First-principles data

Formula & Symmetry & Method & Result \\
\hline
zinc aluminum sulfide (ZnAl5S8) & #216 & r²SCAN & real relative permittivity (n² − k²) at 633 nm 3.3; imaginary part of the dielectric constant at a wavelength of 633 nm 0.34 \\
cesium rubidium zinc fluoride (Cs2RbZnF6) & #225 & r²SCAN & ε″ (interband, 3 eV) 0.31; ε″ (interband, 5 eV) 0.00 \\
ZrPd8Bi2 & P-1 & r²SCAN & Bi quadrupolar coupling magnitude 177 MHz; Bi NQR frequency ν_NQR (highest line) 29.3 MHz \\
barium gallium bromide (BaGa2Br6) & #146 & r2SCAN+rVV10 shifted to the HSE06 gap & energy at which direct absorption first reaches 1 per micrometre 4.22 eV; computed absorption edge offset above Eg 0.01 eV; energy at which direct absorption first reaches 10 per micrometre 4.44 eV; coefficient of direct absorption for 589 nm light 0.00 per μm; ideal PCE at 0.5 μm absorber thickness (direct transitions only) 0.0 % \\
lead copper neptunium oxide (Pb2CuNpO8) & #12 & r²SCAN & magnitude of the Cu spin magnetic moment with spin-orbit coupling 0.57 μB; magnitude of the Np spin magnetic moment with spin-orbit coupling 0.84 μB \\
K3NaU2Te6 & C2/m & r2SCAN+rVV10 & main component Vzz of the EFG tensor at Na 0.15 ×10²¹ V/m²; ηQ(Na) 0.34; Na quadrupolar coupling magnitude 0.372 MHz; Na NQR frequency ν_NQR (highest line) 0.189 MHz \\
Na2RuO6H6 & #147 & r2SCAN+rVV10 & DOS effective mass md* of the conduction band 13 mₑ; conduction band effective density of states Nc at 300 K 1.1e+21 per cm³; energy of the next same-spin conduction band above the lowest conduction band 0.00 eV; mh* 13 mₑ; valence-band density-of-states effective mass 13 mₑ; effective density of states in the valence band at 300 K 1.2e+21 per cm³ \\
intermetallic V3Mn2Ru & #123 & r²SCAN & colour parameter L* 78; a* coordinate in CIELAB color space 2; CIELAB b* 2; C* (CIELAB color) 3 \\
lanthanum tin carbide (La5Sn3C) & #193 & r²SCAN & average Bader volume of La 25.2 Å³; average Bader volume of Sn 43.2 Å³; average Bader volume of C 19.6 Å³ \\
mullite-type Al2Ga2Bi2O9 & - & r²SCAN & shear modulus 67.6 GPa; Young modulus 170 GPa; Poisson's ratio ν 0.26; mass density 6.75 g cm⁻³; incompressibility K 116 GPa; universal anisotropy index (5G_V/GR + KV/KR − 6) 0.42 \\
tantalum fluoride (TaF5) & #9 & r2SCAN+rVV10 & average Bader volume of Ta 9.1 Å³; average Bader volume of F 14.0 Å³ \\
titanium tin selenide (TiSnSe4) & #10 & r2SCAN+rVV10 & Ti–Se nearest-neighbor distance 2.58 Å; Sn–Se nearest-neighbor distance 2.68 Å \\
Rb5CmO4 & #59 & r2SCAN+rVV10 & Rb 4p orbital occupancy per atom 5.9; mean energy of the filled rubidium 4p states measured from the valence band edge -11.30 eV; Cm 6d PDOS per atom integrated over occupied states 1.6; centroid of the occupied Cm 6d PDOS (VBM set to zero) -1.87 eV; Cm 5f PDOS per atom integrated over occupied states 7.1; centroid of the occupied Cm 5f PDOS (VBM set to zero) -0.84 eV \\
BaHI & #129 & r2SCAN+rVV10 & Pugh's ratio B/G 1.66; speed of longitudinal sound waves 3.21 km/s; transverse speed of sound 1.86 km/s; average acoustic velocity 2.06 km/s; Debye temperature TD 201 K; minimum phonon thermal conductivity 0.41 W/mK \\
tantalum platinum germanide (TaPtGe) & #62 & r²SCAN & Ge 4p orbital occupancy per atom 3.0; centre of gravity of the occupied Ge 4p states with respect to the Fermi energy -4.95 eV \\
Cs2KCmF6 & #2 & r²SCAN & average Bader volume of Cs 37.2 Å³; average Bader volume of K 18.9 Å³; mean atomic basin volume of curium from Bader analysis 17.5 Å³; average Bader volume of F 18.2 Å³ \\